When cadmium on the indium site (next to 1 P and 3 Sb) in ordered In₀.₅Ga₀.₅P₀.₅Sb₀.₅ (Cm, No. 8) (1 out of 9) is calculated with DFT-LDA, the computed energy of the lowest unoccupied state relative to the highest occupied state is 0.000 eV.
We ran DSH on nitrogen on the oxygen site (next to 1 Se and 2 V) in H₂VSeO₅ (P1̄, No. 2) (1 out of 20) and found that its computed energy of the lowest unoccupied state relative to the highest occupied state is 3.297 eV, its total spin moment per cell is 3 Bohr magnetons and its maximum atom-resolved spin moment is 0.889 Bohr magnetons.
We ran DFT (PBEsol) on iodine on the tellurium site (site 1 of 2) in ordered AgInSe₀.₅Te₁.₅ (C2, No. 5) (1 out of 12) and found that its computed energy of the lowest unoccupied state relative to the highest occupied state is 0.000 eV.
When SC16 GaAs (Pa-3) is calculated with hybrid DFT (HSE06), the computed energy of the lowest unoccupied state relative to the highest occupied state is 0.000 eV.
We ran TASK on mercury on the indium site in Ba₂In₂O₅ (P4/mmm, No. 123) (1 out of 8) and found that its computed energy of the lowest unoccupied state relative to the highest occupied state is 0.020 eV.
When selenium on the antimony site (site 4 of 6) in In₂GaSb₃ (P3m1, No. 156) (1 out of 18) is calculated with hybrid DFT (HSE06), the computed energy of the lowest unoccupied state relative to the highest occupied state is 0.000 eV.
We ran hybrid DFT (HSE06) on GeSb4Se4 (P-3m1) and found that its computed energy of the lowest unoccupied state relative to the highest occupied state is 0.029 eV.
When molybdenum on the germanium site (site 2 of 3) in triclinic CaGe₂O₅ (1 out of 12) is calculated with r2SCAN+rVV10, the computed energy of the lowest unoccupied state relative to the highest occupied state is 1.024 eV.
When Ti substituting for Bi in rhombohedral BiAlO3 (R3c) (1 in 8) is calculated with DD-r2SCANH, the computed energy of the lowest unoccupied state relative to the highest occupied state is 3.341 eV, the total spin moment per cell is 1 Bohr magnetons and the maximum atom-resolved spin moment is 0.784 Bohr magnetons.
When gold on the cadmium site (site 1 of 3) in ordered Cd₀.₆Zn₀.₄S₀.₈Te₀.₂ (C2, No. 5) (1 out of 9) is calculated with hybrid DFT (HSE06), the computed energy of the lowest unoccupied state relative to the highest occupied state is 0.000 eV.
We ran optB88-vdW on mercury on the gallium site (next to 3 N and 1 P) in ordered Ga₀.₇₅Al₁.₂₅NP (Pm, No. 6) (1 out of 6) and found that its computed energy of the lowest unoccupied state relative to the highest occupied state is 0.000 eV.
We ran hybrid DFT (HSE06) on erbium on the aluminum site in Rh2O3(II)-type Al₂O₃ (1 out of 16) and found that its computed energy of the lowest unoccupied state relative to the highest occupied state is 6.872 eV, its total spin moment per cell is 3 Bohr magnetons and its maximum atom-resolved spin moment is 2.949 Bohr magnetons.
We ran vdW-DF3-opt1 on cadmium on the mercury site (site 2 of 5) in Hg₅ZnS₆ (P3m1, No. 156) (1 out of 20) and found that its computed energy of the lowest unoccupied state relative to the highest occupied state is 0.000 eV.
When silicon on the phosphorus site in SrSnP₂O₈ (C2/m, No. 12) (1 out of 6) is calculated with HISS, the computed energy of the lowest unoccupied state relative to the highest occupied state is 3.572 eV, the total spin moment per cell is 1 Bohr magnetons and the maximum atom-resolved spin moment is 0.750 Bohr magnetons.
When a neutral gallium vacancy defect (site 4 of 7) in Ga₇P₆Sb (R3m, No. 160) (42-atom supercell) is calculated with DFT (PBEsol), the computed energy of the lowest unoccupied state relative to the highest occupied state is 0.000 eV.
When a neutral iron vacancy defect in FeGe₂ (P4₂/mnm, No. 136) (24-atom supercell) is calculated with DFT (PBEsol) (remark: doubtful: the moment doesn't fit the electron count, so bands are partly filled on this k-mesh), the computed energy of the lowest unoccupied state relative to the highest occupied state is 0.000 eV.
We ran HSE06+D3(BJ) on copper on the nickel site in O1-NiO₂ (1 out of 9) and found that its computed energy of the lowest unoccupied state relative to the highest occupied state is 0.000 eV, its total spin moment per cell is 1 Bohr magnetons and its maximum atom-resolved spin moment is 0.690 Bohr magnetons.
When bromine on the selenium site (site 3 of 4) in ordered InTe₀.₃₇₅Se₀.₅S₀.₁₂₅ (P3m1, No. 156) (1 out of 12) is calculated with r2SCAN+D3(BJ) (remark: doubtful: the moment doesn't fit the electron count, so bands are partly filled on this k-mesh), the computed energy of the lowest unoccupied state relative to the highest occupied state is 0.000 eV.
When nickel on the gallium site in wolframite-type GaTaO₄ (P2/c, No. 13) (doped with 25% nickel) is calculated with DFT (PBEsol), the computed energy of the lowest unoccupied state relative to the highest occupied state is 0.000 eV.
We ran DFT (PBEsol) on tin on the vanadium site in CoVO₄ (C2/m, No. 12) (1 out of 6) and found that its computed energy of the lowest unoccupied state relative to the highest occupied state is 0.024 eV.
When nitrogen on the sulfur site in SrTlSCl (R3m, No. 160) (1 out of 7) is calculated with HISS, the computed energy of the lowest unoccupied state relative to the highest occupied state is 2.218 eV and the total spin moment per cell is 1 Bohr magnetons.
We ran DFT (PBEsol) on a neutral Fe-on-Ta antisite in TaRuFeAl (F-43m) (32-atom cell) and found that its computed energy of the lowest unoccupied state relative to the highest occupied state is 0.000 eV.
We ran SG4 on ordered In₀.₂₅Ga₀.₇₅Sb (P3m1, No. 156) and found that its computed energy of the lowest unoccupied state relative to the highest occupied state is 0.000 eV.
We ran hybrid DFT (HSE06) on neutral interstitial copper in TiSiO₄ (P6₃mc, No. 186) (36-atom supercell) and found that its computed energy of the lowest unoccupied state relative to the highest occupied state is 1.494 eV, its total spin moment per cell is 1 Bohr magnetons and its maximum atom-resolved spin moment is 0.303 Bohr magnetons.
When a neutral strontium vacancy defect in SrTeO₄ (I4₁/a, No. 88) (24-atom supercell) is calculated with HSEsol, the computed energy of the lowest unoccupied state relative to the highest occupied state is 0.000 eV, the total spin moment per cell is 2 Bohr magnetons and the maximum atom-resolved spin moment is 0.446 Bohr magnetons.
We ran r2SCAN+rVV10 on a neutral F interstitial in NbW2ReSe8 (Imm2) (24-atom cell) and found that its computed energy of the lowest unoccupied state relative to the highest occupied state is 0.000 eV.
We ran DFT (r2SCAN) on Ge substituting for N in 3R beta-CuCNS (R3m) (1 in 13) (remark: doubtful: differences from other cells or methods may come from unequal k-meshes, smearings or other settings) and found that its computed energy of the lowest unoccupied state relative to the highest occupied state is 0.000 eV.
We ran hybrid DFT (HSE06) on aluminum on the boron site in BaB₂VO₆ (R3̄, No. 148) (1 out of 8) and found that its computed energy of the lowest unoccupied state relative to the highest occupied state is 2.454 eV, its total spin moment per cell is 4 Bohr magnetons and its maximum atom-resolved spin moment is 1.004 Bohr magnetons.
We ran DFT (PBEsol) on a neutral nitrogen interstitial in CaGa₂SiN₄ (I4̄2m, No. 121) (32-atom supercell) and found that its computed energy of the lowest unoccupied state relative to the highest occupied state is 0.514 eV.
We ran DFT (PBEsol) on a neutral barium vacancy defect in Ba₂UCu₂S₅ (C2/m, No. 12) (30-atom supercell) and found that its computed energy of the lowest unoccupied state relative to the highest occupied state is 0.000 eV.
When Rh substituting for Sn in SnS2 (I41/amd) (1 in 8) is calculated with DD-RSH-CAM, the computed energy of the lowest unoccupied state relative to the highest occupied state is 0.000 eV, the total spin moment per cell is 0.996 Bohr magnetons and the maximum atom-resolved spin moment is 0.145 Bohr magnetons.
We ran DFT (r2SCAN) on sulfur on the chlorine site in Tl₂TiFCl₄ (P4/mmm, No. 123) (1 out of 16) and found that its computed energy of the lowest unoccupied state relative to the highest occupied state is 0.407 eV.